WC predicts that Ni4InBi in P-6m2 (external pressure of 8 GPa) has a DOS within ~0.2 eV of E_F of 0.682 states/eV per atom. LDA gives Pt3NiAl4 in R3 (biaxially strained by +0.5% in the (0001) plane) a DOS within ~0.2 eV of E_F of 0.188 states/eV per atom, a total energy per atom referenced to zero strain of 0.715 meV atom⁻¹ and a mean biaxial stress (tension positive) of 1.647 GPa. PBEsol predicts that Sr2TiNbO6 in P4/mmm (biaxially strained by +1.6% in the (100) plane) has a DOS within ~0.2 eV of E_F of 0.215 states/eV per atom, a total energy per atom referenced to zero strain of 6.429 meV atom⁻¹ and a mean biaxial stress (tension positive) of 5.210 GPa. r2SCAN gives tetragonal Pt2Si a DOS within ~0.2 eV of E_F of 0.235 states/eV per atom and a mean Fermi velocity ⟨v_F⟩ of 11.17 10⁵ m/s.